DFT results

CaBi4S7 (Cm) was studied in r²SCAN with spin–orbit coupling (remark: The undoped crystal's own electrons and holes change the coefficient by 10 μV/K or more up to 10¹⁹ per cm³ at 900 K, and the second set's often at heavier doping and lower temperature too. Those values, of which some even have their sign reversed, hang on the gap, and on giving electrons and holes the same relaxation time. r2SCAN usually makes a gap too narrow. HSE06 gives these bands a gap of 1.00 eV), where its undoped thermopower S at 600 K with relaxation time inversely proportional to the DOS equals -458 μV K⁻¹ and its undoped thermopower S at 900 K with relaxation time inversely proportional to the DOS equals -387 μV K⁻¹.
Within r²SCAN and r²SCAN+rVV10, wurtzite CdTe (remark: signs depend on the cell's orientation) is found to have an electronic contribution to the electro-optic coefficient r33 of -5.24 pm/V, an electronic contribution to the electro-optic coefficient r13 of 2.21 pm/V and an electronic contribution to the electro-optic coefficient r51 of 2.17 pm/V.
Within r²SCAN+rVV10, AuAsS (Pca21) is found to have an RMS atomic displacement (S, a axis, 298 K) of 0.148 Å, a b-axis RMS displacement of S at 298 K of 0.089 Å and an rms displacement of S along c at 298 K of 0.090 Å.
Within r²SCAN with spin–orbit coupling, p-type transport in Bi2Se2S (R3m) (remark: The undoped crystal's own electrons and holes change the coefficient by 10 μV/K or more up to 10¹⁸ per cm³ at 300 K, up to 10¹⁹ at 600 K and up to 10²⁰ at 900 K, and the second set's often at heavier doping and lower temperature too. Those values, of which some even have their sign reversed, hang on the gap, and on giving electrons and holes the same relaxation time. r2SCAN usually makes a gap too narrow. HSE06 gives these bands a gap of 0.38 eV) is found to have a max. power factor/τ (T = 300 K) of 18 ×10¹⁰ W/(m K² s), a max. power factor/τ (T = 600 K) of 45 ×10¹⁰ W/(m K² s) and a max. power factor/τ (T = 900 K) of 79 ×10¹⁰ W/(m K² s).